Simulation summary

When K7NaO4 (space group Imm2) is calculated with r2SCAN, the K2O–Na2O mixing energy (P42/mnm endmembers as reference) is 11.80 meV per atom.